First-principles data

| Formula | Space group | Case | Functional | Remark | Result |
|---|---|---|---|---|---|
| gaseous BH2(PH3) | - | name: dihydrido(phosphine)boron | G0W0@ωB97X-D3(BJ)//ωB97X-D3(BJ) | not checked against measurements | binding energy of occupied level 7 (counted from the highest, with levels of like energy grouped) 16.3 eV; binding energy of occupied level 8 (counted from the highest, with levels of like energy grouped) 16.9 eV; binding energy of occupied level 9 (counted from the highest, with levels of like energy grouped) 22.5 eV |
| adsorbed C2 on the mixed Ru/Si-terminated (110) surface of CsCl-type RuSi with a precoverage of 14.4 Si atoms per nm² | - | slab area 0.97 × 10⁻¹⁴ cm² per cell | optB88-vdW//rev-vdW-DF2 | the same calculation in rev-vdW-DF2 missed its lab check on clean surfaces | formation energy (against CH4(g) and H2(g)) 3.91 eV; change in adsorption energy from the clean surface (positive if weaker) -0.32 eV |
| the first transition state in the aqueous cleavage of the Si-O bond of Si(OSi(OH)3)2(OH)-OSi(OH)3 (a cluster model of SiO2) by water (helped by H3PO4) | - | 3 further explicit waters, etchant at 1 mol/L, associative path; at this point: Si-O forms | B3LYP-D4/C-PCM | - | Si-O distance (bond to the leaving group) 1.720 Å; magnitude of the imaginary frequency 110 cm-1; Si-O distance (forming bond) 2.253 Å; angle between the forming bond and the bond to the leaving group 178 degrees |
| tantalum nitride (Ta₄N₅) | I4/m | interstitial oxygen diffusion | PBEsol on rescaled r2SCAN geometries | not checked against measurements | migration barrier for diffusion in three dimensions (without zero-point energy) 2.69 eV; migration barrier for diffusion in three dimensions (with zero-point energy from r2SCAN) 2.67 eV |
| the aqueous equilibrium [Ce(H2O)8]³⁺ + C2H6O7P2²⁻ ⇌ [Ce(C2H6O7P2)(H2O)6]⁺ + 2 H2O | - | ligand, in any protonation state: 1-hydroxyethane-1,1-diphosphonate | PBE0-D3(BJ)/SMD//B3LYP-D4 with 12 explicit outer waters | the same calculation in ωB97M-V/SMD missed its lab check; the method's mean absolute error on like measurements is 3.3 log units | log10 of the binding constant at 25 °C 10.4 |
| amorphous SiOₓ with x = 1.75 (modelled as Si40O70) | - | reaction Si-Si + NH3 → Si-NH2 + H-Si of one molecule with one Si-Si bond, at one 2.3 Å bond picked for a low product, with the attacked Si bonded to 3 O and 1 Si, and the leaving Si to 3 O and 1 Si at angles of 110°, 110° and 111° to the bond | rev-vdW-DF2 on r2SCAN+rVV10 geometries | barely checked against measurements; the glass is a bond-switching model; other bonds change too; probably about 0.2 eV too low, to judge by coupled cluster on molecules | transition-state energy (relative to the free gas and the empty glass) 2.27 eV; activation barrier (from the molecule's lowest state beside the bond) 2.26 eV |
| the aqueous cleavage of the Si-N bond of SiF2-NH in the ring SiF2NH(SiH2NH)3 (a cluster model of silicon nitride) by HF | - | 3 further explicit waters, etchant at 1 mol/L, associative path | PBE0-D3(BJ)/SMD//B3LYP-D4 | this method missed its lab check | Gibbs energy of the reactant complex relative to the separated reactants (25 °C) 23.0 kJ/mol; Gibbs energy of the first transition state relative to the separated reactants (Si-F forms and H transfer, 25 °C) 36.2 kJ/mol; Gibbs energy of the first intermediate relative to the separated reactants (adduct, 25 °C) 2.9 kJ/mol; Gibbs energy of the second transition state relative to the separated reactants (H transfer, 25 °C) 11.6 kJ/mol; Gibbs energy of the second intermediate relative to the separated reactants (adduct, 25 °C) -7.9 kJ/mol; Gibbs energy of the third transition state relative to the separated reactants (Si-O forms, 25 °C) 26.1 kJ/mol |
| a-In-Ga-O (cation ratio In:Ga = 2:1) | - | O atom (of those within 4 Å) whose 1s level changes most at an O vacancy (charge +2) | LAK with a full core hole on r2SCAN geometries | such values missed their lab check; a learned potential made the glass; some sites aren't minima in HSE06; some sites include a lasting rearrangement of the glass | onset of the O K-edge absorption (where the cross-section reaches 0.25 Mb, with 1 eV broadening, calibrated to ZnO's measured peak, mean over the 5 sites where it's bonded to 3 In) 531.23 eV; onset of the O K-edge absorption (where the cross-section reaches 0.25 Mb, with 1 eV broadening, calibrated to ZnO's measured peak, mean over the 6 sites where it's bonded to 3 In and 1 Ga) 531.53 eV; onset of the O K-edge absorption (where the cross-section reaches 0.25 Mb, with 1 eV broadening, calibrated to ZnO's measured peak, mean over the 4 sites where it's bonded to 1 In and 2 Ga) 532.22 eV; centroid of the O K-edge absorption (over 528 to 548 eV, with 1 eV broadening, calibrated to ZnO's measured peak, mean over 35 sites) 538.46 eV; centroid of the O K-edge absorption (over 528 to 548 eV, with 1 eV broadening, calibrated to ZnO's measured peak, lowest of 35 sites) 537.91 eV; centroid of the O K-edge absorption (over 528 to 548 eV, with 1 eV broadening, calibrated to ZnO's measured peak, highest of 35 sites) 538.96 eV |
| lead zirconium titanium oxide (Pb₂ZrTiO₆) | R3m | zirconium-site iron, each chemical potential set to the energy per atom of the pure element | HSE06 | a hybrid suits this metal reservoir poorly; not checked against measurements | formation energy with Fermi level in mid gap 5.60 eV; most stable charge with Fermi level in mid gap -1 e; formation energy with Fermi level at valence band top (charge +1) 6.69 eV; formation energy with Fermi level at valence band top (charge -1) 7.56 eV; formation energy with Fermi level at valence band top (charge -2) 10.00 eV; formation energy with Fermi level at valence band top (charge -3) 13.26 eV |
| hydroxylated (001) face of anatase-phase TiO₂ bearing 4.7 terminal OH groups per square nanometer | - | surface Ti atom (bonded to 5 O, and to F of the adsorbate; 1.7 Å below the adsorbate-free surface's top heavy atom; Ti-O 1.89 to 2.03 Å, Ti-adsorbate F 2.07 Å) beside intact adsorbed MoF6, at a coverage of 0.78/nm² | HSE06 ΔSCF on r2SCAN+rVV10 geometries | its lab check passed, but had no case like this; the real surface's full reconstruction is left out; at best metastable, as a reacted form is lower; less sure for a transition metal in a compound | core-level Ti 2p3/2 binding-energy shift (relative to the substrate's own line) 0.33 eV |
| InGaZnO₄ (amorphous, low density, 4.75 g/cm³) | - | O atom (bonded to 1 In and 3 Zn; 3.51 Å from the defect) at an O vacancy holding one H (charge -1; as H on metal; the missing O was bonded to 3 In; nearest metals In at 1.7 Å, In at 1.7 Å, In at 2.2 Å, Zn at 3.1 Å and Zn at 3.3 Å) | r2SCAN | not checked against measurements; a learned potential made the glass; it may ionize in a larger cell; metals trap two of the electrons, and in HSE06 such forms are almost never as stable as charge +1; without the cell's charged background, about 0.2 eV higher per unit of positive charge; with the core hole its sign may differ | initial-state O 1s binding-energy shift (relative to its element's mean in the defect-free film) 0.00 eV; initial-state O 1s binding-energy shift (relative to the same atom without the defect) -0.21 eV |
| bond-breaking step NH₃* → NH₂* + hydrogen adatom on molybdenum (321) with a preadsorbed N(CH₃)₂ density of 3.6 nm⁻² | - | slab area 1.11 × 10⁻¹⁴ cm² per cell | harmonic transition-state theory on r2SCAN+rVV10//rev-vdW-DF2 | the same calculation in rev-vdW-DF2 missed its lab check on clean surfaces' barriers | log10 of the forward rate constant in s⁻¹ (200 °C) 7.5; log10 of the forward rate constant in s⁻¹ (300 °C) 8.4; log10 of the forward rate constant in s⁻¹ (400 °C) 9.0; log10 of the backward rate constant in s⁻¹ (300 °C, per site at unit coverages) -5.7 |
| wurtzite GaN | - | complex of gallium-site aluminum and a gallium monovacancy, spin-polarized, total moment 2 μB at charge state -1 and 1 μB at charge state -2 | HSE06 | - | transition level above valence band (-1/-2) 1.80 eV; transition level below conduction band (-1/-2) 1.41 eV |
| amorphous In-Ga-Zn-O (In:Ga:Zn = 2:3:1) | - | O atom (bonded to 1 In, 1 Ga and 2 Zn at 1.91 to 2.20 Å), sample 3, generated by quenching, no defect introduced | r2SCAN with semicore states | such values missed their lab check; a learned potential made the glass | quadrupole coupling C_Q of ¹⁷O 2.33 MHz |
| CH3CHI adsorbed on Ru(0001) precovered with 4.9 I per nm² | - | 1.02 nm² cell | rev-vdW-DF2 | - | shortest bond from adsorbate C to surface Ru 2.11 Å; shortest bond from adsorbate I to surface Ru 2.70 Å; C-H bond length within the adsorbate 1.10 Å; C-C bond length within the adsorbate 1.51 Å; C-I bond length within the adsorbate 2.30 Å |
| surface reaction CCHCH₂CCCHCHC_ads → CCH₂CHC_ads + CCHCHC_ads on Rh(211) with an O precoverage of 5.6 × 10¹⁴ atoms/cm² | - | slab area 1.07 × 10⁻¹⁴ cm² per cell | rev-vdW-DF2 | not checked against measurements; the surface itself rearranges; the layer rearranges into a higher form than its reference, and a lower one may exist; the search may have missed a lower arrangement of the layer | reaction energy (each species adsorbed separately) -0.08 eV |
| diffusion of the interstitial N along the coincidence interface of Si-terminated NiSi2(111) with Ta-terminated WC-type TaN(0001) | - | periodic interface cell with 7:12 surface cells, 10.9° between the lattices, TaN strain -1% × -1% | RPBE | the same calculation in r2SCAN missed its lab check; an idealized interface | migration barrier (along [-101]) 1.71 eV; migration barrier (along [1-21]) 1.71 eV; migration barrier in the easiest direction minus the bulk's 1.39 eV; migration barrier in the easiest direction minus the bulk's, plus the segregation energy -0.76 eV |
| amorphous In-Zn oxide (In:Zn = 1:2) | - | Zn atom (neighbours O at 1.97, 2.00 and 2.04 Å; H at 1.67 Å; nearest metal Zn at 2.79 Å; 1.67 Å from the defect) at an O vacancy holding one H (charge +1; as H on metal; the missing O was bonded to 4 Zn; nearest metals Zn at 1.9 Å, Zn at 1.9 Å, Zn at 2.4 Å, Zn at 3.1 Å and Zn at 3.2 Å) | r2SCAN ΔSCF | not checked against measurements; a learned potential made the glass; without the cell's charged background, about 0.2 eV higher per unit of positive charge | core-level Zn 2p binding-energy shift (relative to its element's mean in the defect-free film) 0.63 eV |
| bare RuAl(110) | - | ordered monolayer of the alkyne C14H26 (R-C≡CH → RCC* + ½ H2, R = dodecyl), 5.32 molecules per nm², 2 per cell | rev-vdW-DF2 | this kind of calculation missed its lab check; r2SCAN+rVV10's magnetism here may be an artefact; such tilts were far too large | mean tilt of the tails from the surface normal 27.5 degrees |
| amorphous Ga-Zn oxide (Ga:Zn = 1:1) | - | Zn atom (bonded to 4 O at 1.92 to 2.12 Å), defect-free, quenched sample 7 | r2SCAN with semicore states | such values missed their lab check; a learned potential made the glass | quadrupole coupling C_Q of ⁶⁷Zn -21.7 MHz |
| tantalum carbide (Ta₂C) | P3̄m1 | potassium diffusing by the vacancy mechanism, substitutional on the Ta site, paired with V_Ta | RPBE on r2SCAN geometries | the same calculation in r2SCAN missed its lab check | activation energy of diffusion at a fixed vacancy concentration 1.94 eV |
| the aqueous cleavage of the In-O bond of In(OH)2(H2O)-OZn(OH)(H2O)2 (a cluster model of an oxide of In, Ga, Zn or Sn, such as IGZO or ITO) by HCl | - | 3 further explicit waters, etchant at 1 mol/L, its parts already together, a path on which the metal first binds the new group | LC-ωPBE-D3(BJ)/SMD//B3LYP-D4 | this method missed its lab check; the change with temperature is unreliable; the metal has fewer neighbors than in many solids, so may react far more easily than its film; the metal may hold too few waters; ωB97M-V's barriers on metals are below measured ones; forms with a further bridge, which can be much lower, were left out | log10 of the Eyring rate per bond in s⁻¹ (80 °C, 1 mol/L of preassociated etchant) 7.1 |
| bare TiN(100) | - | ordered monolayer of the sulfonic acid C6H6O3S (R-SO3H → RSO3* + ½ H2, R = phenyl), 3.2 molecules per nm², 2 per cell | optB88-vdW on rev-vdW-DF2 geometries | not checked against measurements; noisy by about 0.05 eV | work function of the uncoated surface 3.19 eV |
| Al₇BN₈ | Cm | boron-site palladium, ordered alloy, elemental reference states for all atomic chemical potentials | HSE06 | a hybrid suits this metal reservoir poorly; not checked against measurements | formation energy with Fermi level at valence band top (charge -3) 12.71 eV |